DFT results

N vacancy near the interface of SiO2 on Si3N4 (model 2), interface 2, depth 6.3 Å into a-Si3N4, 3 silicon neighbors
functional: r2SCAN
remark: one site in one model; shallow levels aren't counted; its rebonding leaves an atom further out short of a bond; the defect moves or rebonds away from this site
stable charge state q at E_F = E_V (amorphous Si3N4): 3 e
thermodynamically stable charge state for E_F at the a-Si3N4 CBM: -3 e